Simulation summary

1. LaCoN3 in C2/m: r2SCAN meta-GGA hole effective mass along a 1.2 m_e, effective hole mass parallel to b 13 m_e, out-of-plane hole effective mass (⊥ ab) 23 m_e
2. MgReF6 in R-3: r2SCAN meta-GGA hole effective mass in the ab plane 16 m_e, hole effective mass along the c axis 8.6 m_e
3. BaMgRu2O8 in P-3: r2SCAN meta-GGA hole effective mass in the ab plane 22 m_e
4. monoclinic O6 Rb3 Sc1 Y2 in C2/m, no. 12: r2SCAN meta-GGA hole effective mass at 6° from the a axis 2.0 m_e, effective hole mass parallel to b 2.4 m_e, mh* (6° from c*) 2.9 m_e
5. triclinic P2 Se7 in P-1, no. 2: r2SCAN+rVV10 hole effective mass at 7° from the b axis 0.58 m_e, hole effective mass at 9° from the a axis 4.2 m_e, mh* (9° from c*) 8.8 m_e
6. triclinic Hf15 O32 Si1 in P1, no. 1: r2SCAN meta-GGA hole effective mass along a direction 25° from [1−10] 3.4 m_e, hole effective mass along a direction 18° from [01−1] 4.5 m_e, hole effective mass along a direction 8° from [111] 7.5 m_e
7. orthorhombic sodium niobium oxide in Pna21, no. 33: r2SCAN meta-GGA hole effective mass along a 2.6 m_e, effective hole mass parallel to b 3.0 m_e, hole effective mass along the c axis 28 m_e
8. triclinic B2 Br2 H6 in P-1, no. 2: r2SCAN+rVV10 hole effective mass at 20° from the a axis 2.2 m_e, hole effective mass along a direction 9° from [011] 3.9 m_e, hole effective mass along a direction 23° from [11−1] 4.3 m_e
9. rhombohedral Br6 Na1 Pb2 Tl1 in R3, no. 146: r2SCAN+rVV10 hole effective mass in the ab plane 0.57 m_e, hole effective mass along the c axis 0.87 m_e
10. Tl2CuPSe4 in I-4: r2SCAN+rVV10 hole effective mass in the ab plane 0.48 m_e, hole effective mass along the c axis 4.7 m_e
11. tetragonal Cu1 Mn1 Se4 Sn1 Zn1 in I-4, no. 82: r2SCAN+rVV10 hole effective mass in the ab plane 0.46 m_e, hole effective mass along the c axis 1.1 m_e
12. monoclinic Ac1 Cs1 F6 Rb2 in C2/m, no. 12: r2SCAN meta-GGA hole effective mass at 4 degrees from the direction perpendicular to the bc plane 3.7 m_e, hole effective mass at 4° from the c axis 12 m_e, effective hole mass parallel to b 18 m_e